Calculated properties

formula, case, theory, remark, result
Ga-Zn-O in the amorphous phase (Ga:Zn at. ratio 5:1), "O atom (bonded to 3 Ga at 1.83 to 2.07 Å), quenched, defect-free, sample ID 5", r2SCAN with semicore states, such values missed their lab check; a learned potential made the glass, C_Q (e²qQ/h) of ¹⁷O 5.65 MHz
Ga-Zn-O in the amorphous phase (Ga:Zn at. ratio 2:1), "O atom (bonded to 2 Ga and 1 Zn; 2.74 Å from the defect) at an O vacancy (charge 0; the missing O was bonded to 3 Ga; nearest metals Ga at 1.4 Å, Ga at 1.6 Å, Ga at 2.0 Å, Zn at 3.4 Å and Ga at 3.5 Å)", HSE06 on r2SCAN geometries, such values missed their lab check; a learned potential made the glass, C_Q (e²qQ/h) of ¹⁷O 5.08 MHz
amorphous In-Ga-Zn-O (In:Ga:Zn = 10:1:1), "O atom (bonded to 3 In; 2.84 Å from the defect) at an O vacancy (charge +2; the missing O was bonded to 4 In; nearest metals In at 2.1 Å, In at 2.2 Å, In at 2.5 Å, In at 2.6 Å and Zn at 3.4 Å)", LAK on r2SCAN geometries, such values missed their lab check; a learned potential made the glass, C_Q (e²qQ/h) of ¹⁷O 4.76 MHz
amorphous In-Ga-Zn oxide (In:Ga:Zn = 2:3:1), "O atom (bonded to 1 In, 1 Ga and 2 Zn; 2.81 Å from the defect) at interstitial H (charge -1; as a hydroxyl; nearest metals Ga at 2.3 Å, In at 2.7 Å, In at 2.8 Å, In at 3.1 Å and Ga at 3.2 Å)", r²SCAN, "such values missed their lab check; a learned potential made the glass; it may ionize in a larger cell; metals trap two of the electrons, and in HSE06 such forms are almost never as stable as charge +1", C_Q (e²qQ/h) of ¹⁷O 2.34 MHz; ηQ 0.41
In-Ga-O in the amorphous phase (In:Ga at. ratio 2:1), "O atom (bonded to 4 In; 3.71 Å from the defect) at interstitial H (charge +1; as a hydroxyl; nearest metals In at 2.3 Å, Ga at 2.4 Å, Ga at 2.7 Å, In at 3.0 Å and In at 3.2 Å)", HSE06 on r2SCAN geometries, such values missed their lab check; a learned potential made the glass, C_Q (e²qQ/h) of ¹⁷O -3.21 MHz
amorphous In-Ga-Zn-O (In:Ga:Zn = 2:1:3), "O atom (neighbours Ga at 1.85 Å (which has 4 O), Zn at 1.93 Å (4 O), Zn at 1.98 Å (4 O); 2.48 Å from the defect) at an O vacancy holding one H (charge -1; as H on metal; the missing O was bonded to 2 In and 1 Ga; nearest metals In at 1.9 Å, Ga at 1.9 Å, In at 2.4 Å, Zn at 2.6 Å and Zn at 3.3 Å)", HSE06 on r2SCAN geometries, "such values missed their lab check; a learned potential made the glass; it may ionize in a larger cell; metals trap two of the electrons, and in HSE06 such forms are almost never as stable as charge +1", C_Q (e²qQ/h) of ¹⁷O 4.93 MHz; ηQ 0.75
amorphous In-Ga-Zn oxide (In:Ga:Zn = 1:3:2), "O atom (bonded to 1 Ga and 3 Zn; 3.22 Å from the defect) at interstitial H (charge -1; as a hydroxyl; nearest metals Ga at 2.5 Å, Zn at 2.5 Å, Zn at 2.6 Å, Ga at 2.7 Å and In at 2.9 Å)", LAK on r2SCAN geometries, "such values missed their lab check; a learned potential made the glass; metals trap two of the electrons, and in HSE06 such forms are almost never as stable as charge +1; includes a lasting rearrangement of the glass", C_Q (e²qQ/h) of ¹⁷O -2.51 MHz
amorphous In-Ga-Zn-O (In:Ga:Zn = 2:1:1), "O atom (of a hydroxyl; neighbours Zn at 2.04 Å (which has 4 O), In at 2.19 Å (5 O), In at 2.48 Å (6 O); H at 0.981 Å; 0.98 Å from the defect) at interstitial H (charge -1; as a hydroxyl; nearest metals Zn at 2.6 Å, In at 2.7 Å, In at 3.0 Å, In at 3.1 Å and In at 3.1 Å)", LAK on r2SCAN geometries, "such values missed their lab check; a learned potential made the glass; metals trap two of the electrons, and in HSE06 such forms are almost never as stable as charge +1; includes a lasting rearrangement of the glass", C_Q (e²qQ/h) of ¹⁷O -5.59 MHz; ηQ 0.30
In-Ga-O in the amorphous phase (In:Ga at. ratio 1:2), "O atom (bonded to 1 In and 2 Ga; 3.29 Å from the defect) at interstitial H (charge -1; as a hydroxyl; nearest metals Ga at 2.4 Å, In at 2.8 Å, Ga at 2.9 Å, Ga at 3.1 Å and Ga at 3.4 Å)", LAK on r2SCAN geometries, "such values missed their lab check; a learned potential made the glass; metals trap two of the electrons, and in HSE06 such forms are almost never as stable as charge +1", C_Q (e²qQ/h) of ¹⁷O 4.87 MHz
In-Zn-O in the amorphous phase (In:Zn at. ratio 1:5), "O atom (bonded to 2 In and 1 Zn; 3.46 Å from the defect) at interstitial H (charge -1; as a hydroxyl; nearest metals Zn at 2.5 Å, Zn at 2.5 Å, Zn at 2.5 Å, Zn at 2.6 Å and Zn at 3.1 Å)", HSE06 on r2SCAN geometries, "such values missed their lab check; a learned potential made the glass; it may ionize in a larger cell; metals trap two of the electrons, and in HSE06 such forms are almost never as stable as charge +1", C_Q (e²qQ/h) of ¹⁷O 4.42 MHz
amorphous In-Ga-Zn-O (In:Ga:Zn = 1:2:1), "O atom (bonded to 3 In; to 3 In and 1 Zn without the defect; 3.47 Å from the defect) at an O vacancy holding two H (charge +2; as one H on metal and a hydroxyl; the missing O was bonded to 2 Ga and 1 Zn; nearest metals Ga at 1.7 Å, Zn at 2.1 Å, Ga at 2.9 Å, Ga at 3.1 Å and Zn at 3.3 Å)", r²SCAN, such values missed their lab check; a learned potential made the glass; includes a lasting rearrangement of the glass, C_Q (e²qQ/h) of ¹⁷O 3.86 MHz; ηQ 0.44
In-Zn-O in the amorphous phase (In:Zn at. ratio 5:1), "O atom (bonded to 3 In and 1 Zn at 1.92 to 2.44 Å), quenched, defect-free, sample ID 7", r2SCAN with semicore states, such values missed their lab check; a learned potential made the glass, C_Q (e²qQ/h) of ¹⁷O 2.84 MHz